Calculated properties

Within BLYP, BiLaO6RuSc (space group R3, no. 146) (remark: doubtful: it includes the strain energy of another functional's geometry) is found to have a heat of formation of -2.28 eV atom⁻¹.

CrSe3Tb (space group Pnma, no. 62) was studied in PBE, where its heat of formation equals -1.45 eV atom⁻¹.